Simulation summary

At the r2SCAN with HSE06 band edges level, C on O's site in β-TaON [P21/c] (in the growth that favours it most) (remark: further charges may be stable) shows a charge-state +2 formation energy (E_F at the VB maximum) of 0.08 eV.
According to r2SCAN with HSE06 band edges, a Mo_V center in zinc metavanadate (ZnV2O6) [Pbcn, orthorhombic] (remark: further charges may be stable) has a donor ionization energy (1+/0) of 0.66 eV.